Simulation summary

r2SCAN+rVV10 gives HfTiF6 (space group R-3, no. 148) a largest local moment of 1.38 μB, a spontaneous magnetization of 0.20 T and an energetic preference for ferromagnetism over the lowest-lying alternative ordering of 42.3 meV per magnetic atom.
r2SCAN gives Os2TaIn (space group Fm-3m) a magnetization M of 0.0 μ_B/atom.